Simulation summary

When an In atom (bonded to 5 O; 3.63 Å from the defect) at interstitial H (charge -1; as H on metal; nearest metals Ga at 1.6 Å, Zn at 2.4 Å, Zn at 2.4 Å, Zn at 2.8 Å and In at 3.0 Å) in a-InGaZnO4 at a low density of 5.24 g/cm³ is calculated with r²SCAN (remark: such values missed their lab check, which had only other elements; a learned potential made the glass; usually not the lowest form at this charge), the ¹¹⁵In NMR quadrupolar coupling parameter C_Q is 263 MHz and the EFG asymmetry parameter η is 0.23.